Computed values

PBEsol run on (110)-oriented ordered W0.5Mo0.5GeSi surface in P4mm, tetragonal, 4.6 Å slab finished: DOS within ~0.2 eV of E_F = 0.785 states/eV per atom